Si(100)-(2×1) passivated with one Cl per dimer atom (two per dimer), etch step Cl(g) → Cl (on its neighbour Si), with the surface's Ge-Si (the named bond) parted (the first reaction of Cl• near the Ge-Si dimer bond of (*Si)2(*SiCl)GeCl; Ge in place of the reacting Si atom), periodic surface cell, 1.18 nm² in area by r2SCAN+rVV10 (remark: this method missed its lab check on barriers; another bond may react more easily; its electronic state is in doubt; semilocal DFT tends to lower or remove radicals' barriers; the etchant has already bound at the start; the path was followed in a higher electronic state; the saddle covers only part of the step; the saddle may be that of another motion) => activation energy of the reverse reaction 0.67 eV
gas-phase dissociative ionization e⁻ + MoMe(CO)3 → MoMe(CO)2 + CO⁺ + 2 e⁻ by PBE0-D3(BJ)//ωB97X-D3(BJ) (remark: not checked against measurements) => thermochemical threshold E_th(0 K) 15.81 eV
gas-phase dissociative electron attachment e⁻ + IrMeF3 → IrF3⁻ + CH3 by ωB97M-V//ωB97X-D3(BJ) (remark: not checked against measurements; a ground state's spin is unsure) => thermochemical threshold E_th(0 K) -0.85 eV
gas-phase reaction NbF4(OH) → NbF4 + OH by r2SCAN-D4//PBE0-D3(BJ) (remark: not checked against measurements) => ΔH_diss(298 K) of the bond 429.0 kJ/mol
WCl₅ in C2/m, #12 by r2SCAN+rVV10//rev-vdW-DF2 (remark: not checked against measurements; open d shells are described poorly without a U) => free energy of formation at 200 °C from solid tungsten and Cl₂ gas at 1 bar, with harmonic phonons -0.782 eV/atom, free energy of formation at 300 °C from solid tungsten and Cl₂ gas at 1 bar, with harmonic phonons -0.720 eV/atom, free energy of formation at 400 °C from solid tungsten and Cl₂ gas at 1 bar, with harmonic phonons -0.659 eV/atom
Mo((CH3)3CN)2(N(CH3)2)N adsorbed on Mo/N-terminated β-Mo2N(001) by RPBE//rev-vdW-DF2 (remark: the same calculation in rev-vdW-DF2 missed its lab check; the program warned about an electronic state) => formation energy taking Mo(s), CH₄(g), NH₃(g) and H₂(g) as the reference states 9.56 eV
splitting of SiH₂OCH(CH₃)₂* into CH₃CH(CH₃)O* and SiH₂* on the C54-TiSi₂(111) surface with silicon as the outermost layer by r2SCAN+rVV10//rev-vdW-DF2 (remark: not checked against measurements) => ΔE of reaction with adsorbates at infinite separation 0.13 eV
amorphous carbon-doped silicon oxide (SiCOH) with a methyl/Si molar ratio of two thirds (represented by Si₂₇C₁₈O₄₅H₅₄), reaction Si-O + HF → Si-F + H-O of one molecule with one Si-O bond, at one 1.64 Å bond picked for a low product, with the attacked Si bonded to 3 O and 1 C, and the leaving O to 2 Si at an angle of 134° to the bond, before the molecule comes by r2SCAN+rVV10 (remark: the glass is a bond-switching model) => net Bader charge of the silicon atom under attack 3.15 e, net Bader charge on the departing O -1.64 e
wurtzite Al₀.₆₇Sc₀.₃₃N co-doped with Zn (8.33% of cation sites) and Ti (8.33% of cation sites), zero pressure, one Al₂₄Sc₁₆Ti₄Zn₄N₄₈ SQS, single-domain state by DFT-r2SCAN (remark: not checked against measurements; functionals disagree widely) => 33 component of the piezoelectric stress tensor e 2.87 C/m2
aqueous cleavage of the Si-N bond of Si(NH2)3-N(SiH3)2 (a cluster model of silicon nitride) by NH2OH (by its O), extra explicit waters: 3, etchant: 1 M, mechanism: associative by ωB97M-V/SMD//B3LYP-D4 (remark: this method missed its lab check; ωB97M-V's Si-N barriers are far below those from measured etch rates) => Gibbs free energy of activation ΔG‡ at 25 °C for the greatest climb from the reactants or any previously reached minimum 71.5 kJ/mol, log10 k (Eyring, per bond, k in s⁻¹, 25 °C, 1 M etchant) 0.3, decimal logarithm of the second-order Eyring rate coefficient per bond in dm³ mol⁻¹ s⁻¹ at 25 °C and infinite dilution 0.3
a-InZnO (In:Zn = 5:1), In atom (bonded to 6 O; 3.65 Å from the defect) at an O vacancy holding two H (charge 0; as two H on metals; the missing O was bonded to 3 In; nearest metals In at 2.0 Å, In at 2.1 Å, In at 2.3 Å, In at 2.8 Å and In at 3.3 Å) by DFT-r2SCAN (remark: such values missed their lab check, which had only other elements; a learned potential made the glass; the sign means little, as η is near 1) => ¹¹⁵In quadrupolar coupling constant C_Q -196 MHz, asymmetry parameter of the nuclear quadrupole interaction 0.91
regular O atom near the interface of HfO2/SiO2 on Si(001), 1.0 Å into the amorphous SiO2 from interface 1, the upper (001) face of Si against SiO2, total charge +1, reaction: H in a bond of the channel → H on the interface's O by DFT-r2SCAN (remark: one path at one site in one model; the reactants have a lower arrangement; only H's modes are counted; not checked against measurements) => forward-barrier shift from zero-point motion with hydrogen -0.100 eV, zero-point correction to the forward migration or reaction barrier for ²H -0.071 eV, zero-point correction to the reverse barrier with hydrogen -0.184 eV, change in reverse barrier height due to zero-point energy, D case -0.130 eV, zero-point energy correction to the reaction energy, with hydrogen 0.084 eV, reaction ZPE change, products minus reactants, with D 0.059 eV